Calculated properties

We ran LDA (VWN) on the (111) surface of LaBi3 (Pm-3m) (11.6 Å film) (remark: doubtful: it includes the strain energy of another functional's geometry) and found that its surface energy per unit area is 0.60 J/m².

We ran PBE on the (010) surface of ScMnAu4 (C2/m) (3.6 Å film) and found that its surface energy per unit area is 1.19 J/m².

We ran PET-OMat-S (machine-learned potential) on WGeSi (100) (I4mm) (film thickness 6.6 Å) and found that its surface energy per unit area is 2.21 J/m².

We ran PBE on Ru<sub>2</sub>VTa (110) (P4/mmm) (film thickness 8.3 Å) (remark: doubtful: it includes the strain energy of another functional's geometry) and found that its surface energy per unit area is 2.57 J/m².

We ran PBE on the (100) surface of AgCuAu2Sn2 (Immm) (6.0 Å film) and found that its surface energy per unit area is 0.66 J/m².

When Zn<sub>2</sub>NbZr (010) (Amm2) (film thickness 6.3 Å) is calculated with PBE, the surface energy per unit area is 1.56 J/m².

We ran WC on the (10-10) surface of MnNiTe2 (P-3m1) (10.5 Å film) (remark: doubtful: it includes the strain energy of another functional's geometry) and found that its surface energy per unit area is 0.70 J/m².

When Zn<sub>2</sub>HgTe<sub>3</sub> (11-20) (P3m1) (film thickness 6.6 Å) is calculated with PET-OMat-S+D3(BJ) (machine-learned potential), the surface energy per unit area is 0.37 J/m².

When the (11-20) surface of InGaAsSb (P3m1) (8.6 Å film) is calculated with PBE+D3 (remark: doubtful: it includes the strain energy of another functional's geometry), the surface energy per unit area is 0.38 J/m².

We ran r2SCAN on the (001) surface of BaH2 (Pnma) (7.8 Å film) (remark: doubtful: it includes the strain energy of another functional's geometry) and found that its surface energy per unit area is 0.51 J/m².

We ran PBE on the (010) surface of PtPdZn2 (Cmcm) (8.1 Å film) (remark: doubtful: it includes the strain energy of another functional's geometry) and found that its surface energy per unit area is 1.33 J/m².

We ran PBEsol on MnSb (10-10) (P6<sub>3</sub>/mmc) (film thickness 6.9 Å) and found that its surface energy per unit area is 1.03 J/m².

We ran PBE on B2 ZnTi (110) (film thickness 6.6 Å) (remark: doubtful: it includes the strain energy of another functional's geometry) and found that its surface energy per unit area is 2.14 J/m².

We ran PBE+D3(BJ) on LaH<sub>2</sub>F (11-20) (P6/mmm) (film thickness 4.1 Å) (remark: doubtful: it includes the strain energy of another functional's geometry) and found that its surface energy per unit area is 0.57 J/m².

When the (110) surface of WMoSi4 (Cmme) (5.9 Å film) is calculated with PBE, the surface energy per unit area is 2.36 J/m².

When chalcopyrite InCuSe<sub>2</sub> (110) (I-42d) (film thickness 4.2 Å) is calculated with PBE+D3 (remark: doubtful: it includes the strain energy of another functional's geometry), the surface energy per unit area is 0.57 J/m².

We ran PET-OMat-S (machine-learned potential) on CsCl-type CoFe (110) (film thickness 4.0 Å) and found that its surface energy per unit area is 2.28 J/m².

We ran PBEsol on PtZrSi<sub>2</sub> (010) (Pmc2<sub>1</sub>) (film thickness 13.9 Å) and found that its surface energy per unit area is 2.53 J/m².

We ran CHGNet 0.3.0 (machine-learned potential) on Zn<sub>2</sub>SSe (11-20) (R3m) (film thickness 7.8 Å) and found that its surface energy per unit area is 0.29 J/m².

We ran PBE on S-Al<sub>2</sub>CuMg (001) (film thickness 14.1 Å) (remark: doubtful: it includes the strain energy of another functional's geometry) and found that its surface energy per unit area is 1.34 J/m².

We ran PBE+D4 on GaB<sub>2</sub>As<sub>3</sub> (110) (Cmc2<sub>1</sub>) (film thickness 5.4 Å) (remark: doubtful: it includes the strain energy of another functional's geometry) and found that its surface energy per unit area is 1.14 J/m².

When Ta<sub>2</sub>O<sub>5</sub> (010) (Cmmm) (film thickness 6.5 Å) is calculated with LDA, the surface energy per unit area is 0.94 J/m².

When the (110) surface of Co (Fm-3m) (7.3 Å film) is calculated with MEAM (force field), the surface energy per unit area is 2.25 J/m². In the lab, Co (Fm-3m) shows a mean surface energy of 1.95 J/m² (solid at melting point).

We ran r2SCAN on VSiC<sub>2</sub> (11-20) (P3m1) (film thickness 4.7 Å) (remark: doubtful: it includes the strain energy of another functional's geometry) and found that its surface energy per unit area is 2.42 J/m².

We ran LDA on the (110) surface of half-Heusler NiMnSb (F-43m) (10.3 Å film) (remark: doubtful: it includes the strain energy of another functional's geometry) and found that its surface energy per unit area is 1.73 J/m².

When the (11-20) surface of HgZn3S4 (P3m1) (7.7 Å film) is calculated with PBEsol, the surface energy per unit area is 0.33 J/m².

We ran rigid-ion Morse (force field) on the (001) surface plane of high-temperature clinoenstatite (MgSiO<sub>3</sub>) (C2/c) (film thickness 9.9 Å) and found that its surface energy per unit area is 1.55 J/m².

We ran r2SCAN on the (11-20) surface of CaTiO2Te (P3m1) (5.5 Å film) (remark: doubtful: it includes the strain energy of another functional's geometry) and found that its surface energy per unit area is 0.38 J/m².

When NiPtTi<sub>2</sub>Si<sub>2</sub> (010) (P2<sub>1</sub>/m) (film thickness 7.4 Å) is calculated with PBEsol, the surface energy per unit area is 2.69 J/m².

We ran PET-OMat-S (machine-learned potential) on half-Heusler NiHfSi (110) (film thickness 8.1 Å) and found that its surface energy per unit area is 2.22 J/m².

When SnCdTe<sub>2</sub> (11-20) (R-3m) (film thickness 6.7 Å) is calculated with optB86b-vdW (remark: doubtful: it includes the strain energy of another functional's geometry), the surface energy per unit area is 0.54 J/m².

We ran PBE on GaCa (100) (Cmcm) (film thickness 3.9 Å) (remark: doubtful: it includes the strain energy of another functional's geometry) and found that its surface energy per unit area is 0.67 J/m².